Calculated properties

Formula & Case & Method & Remark & Energy change from the stoichiometric interface (relative to F2 at 0 K, uncorrected) [eV per F added] \\
\hline
short-circuited Pt(111)/wurtzite AlN(0001)/Pt(111) capacitor & 8 cation planes thick, fcc Pt strained to fit the film, single domain, with 1/3 F added for each outermost cation at its top interface, polarized toward the top interface & RPBE on r2SCAN+rVV10 geometries & not checked against measurements; an electrode reconstructed; an electrode reconstructed in the reference capacitor; includes any change in the interface's reconstruction & -1.40 \\